| crystal | symmetry | system | theory | remark | nominal tensile strain at the stress maximum [%] |
|---|---|---|---|---|---|
| hexagonal HfB₂ | P6/mmm | AlB₂-type, uniaxial tension along [0001], other stress components relaxed | DFT (PBEsol) | not checked against measurements | 32.5 |
| cubic VN | Fm3̄m | under [111] uniaxial tensile stress | DFT (r2SCAN) | not checked against measurements; in r2SCAN the structure is unstable, or nearly so, even before it's strained; another distortion may set in much earlier; earlier instabilities weren't tested | 50 |
| Hf | P63/mmc | in tension along [10-10], other stresses relaxed | RPBE | not checked against measurements; in r2SCAN an instability sets in before the peak | 22.5 |
| GaSb | F-43m | in tension along [111], other stresses relaxed | DFT (r2SCAN) | not checked against measurements; in r2SCAN an instability sets in before the peak | 16 |
| Ni3Al | Pm-3m | L12 structure, in tension along [110], other stresses relaxed | DFT (PBEsol) | not checked against measurements | 7.5 |
| cubic HfC | Fm3̄m | under [111] uniaxial tensile stress | DFT (PBEsol) | not checked against measurements; in r2SCAN an instability sets in before the peak | 35 |
| hexagonal InN | P6₃mc | B4 structure, tensile axis ∥ [101̄0], uniaxial stress state | RPBE | not checked against measurements | 20 |
| tetragonal ZrO₂ | P4₂/nmc | tetragonal phase, tensile loading in the [110] direction, all other stress components relaxed | RPBE | not checked against measurements; in r2SCAN an instability sets in before the peak | 40 |
| P | Cmce | black-phosphorus-type structure, axes a < c < b, in tension along [001], other stresses relaxed | r²SCAN+rVV10 | not checked against measurements | 27.5 |
| hexagonal Si | P6₃/mmc | hexagonal-diamond structure, in tension along [0001], other stresses relaxed | DFT (r2SCAN) | not checked against measurements | 17.5 |
| hexagonal Ge | P6₃/mmc | hexagonal-diamond structure, in tension along [10-10], other stresses relaxed | DFT (PBEsol) | not checked against measurements | 18.8 |
| cubic AlAs | F4̄3m | under [221] uniaxial tensile stress | DFT (r2SCAN) | not checked against measurements | 20 |